Simulation summary

| Compound | Symmetry | Case | Method | Result |
|---|---|---|---|---|
| As3Se4 | C2/m, no. 12 | (10-1) face | r2SCAN+rVV10 | specific surface energy 0.3 J/m^2 |
| ordered IrAs2.875P0.125 | Pm, no. 6 | - | DFT (r2SCAN) | ΔE_f -0.5 eV atom⁻¹ |